## RbIn2TiCl6 (R3), -1.5% biaxial strain in the (0001) plane
r²SCAN results
electronic DOS in a window of about ±0.2 eV centered on the Fermi energy: 0.493 states/eV per atom
degree of spin polarisation around EF: 100 %
max. atomic spin moment ms: 0.822 μ_B

## orthorhombic Cu3AgO4 (Cmmm, orthorhombic)
vdW-DF3-opt1 results
electronic DOS in a window of about ±0.4 eV centered on the Fermi energy: 0.553 states/eV per atom

## C20H20F6O4PS12 (P-1), at 0.5 GPa
r²SCAN+D3(BJ) results
remark: without LO-TO splitting
ω_max(Γ): 3175 cm⁻¹

## tetragonal Ni3P2 (P-4m2, tetragonal), ε = +3% along [100], all other strain components zero
PBEsol results
electronic DOS in a window of about ±0.2 eV centered on the Fermi energy: 0.754 states/eV per atom
E_strain: 7.038 meV per atom
uniaxial stress σ (positive in tension): 6.005 GPa

## Pt5PdS12 (C2/m)
HSE06+D3(BJ) results
calculated E_gap: 1.26 eV

## monoclinic Ba5Se2I6 (C2/m, monoclinic)
r²SCAN+rVV10 results
formation energy: -2.24 eV atom⁻¹

## rhombohedral MgLa2SiO6 (R-3, rhombohedral), -3.6% (0001) biaxial strain
PBEsol results
volume per atom: 10.4 Å^3/atom

## tetragonal Y5Ti3N8 (I4/mmm, tetragonal), C2/m-ordered, unlike-pair fraction 58%
HSE03 results
remark: doubtful: it includes the strain energy of another functional's geometry
E − E(R-3m ordering): 81.93 meV per atom

## hexagonal Ti4InN2S (P-6m2, hexagonal), -1.2% (11-20) biaxial strain
HSEsol results
volume per atom: 12.5 Å^3/atom

## cubic MgSn (Pm-3m, cubic)
r²SCAN results
electronic DOS in a window of about ±0.2 eV centered on the Fermi energy: 0.459 states/eV per atom

## orthorhombic SnGe6Se3S2Te2 (Imm2, orthorhombic), at 2 gigapascals
PBEsol results
calculated E_gap: 0.00 eV

## rhombohedral TiW2Mo4Al (R-3m, rhombohedral), R-3m-ordered, unlike-pair fraction 50%
PET-OMat-S (machine-learned potential) results
elastic Debye temperature θD: 328.6 K